Crystal, Symmetry, Case, Theory, Result, lab value
rutile GeO2, P42/mnm, started as Pnnm, PBE+D3(BJ), theoretical density 6.037 g cm⁻³; mean nearest-neighbour distance 1.895 Å; unit-cell edge length a 4.455 Å; lattice parameter c 2.900 Å; shortest distance between germanium and a neighbouring atom 1.895 Å, "density 6.24 g/cm³ (tetragonal), a = 4.39, c = 2.86 Å (rutile)"
TaMoTe4, P2/m, -, rVV10, average DOS within approximately ±0.2 eV of the Fermi level 0.609 states/eV per atom, -